First-principles data

r2SCAN meta-GGA gives the Nb11Hf (010) surface (Cmmm, no. 65) (7.0 Å film) a mean nearest-neighbour distance of 2.804 Å, a slab thickness between the outermost nuclei of 4.625 Å and a minimum nearest-neighbour distance of 2.772 Å.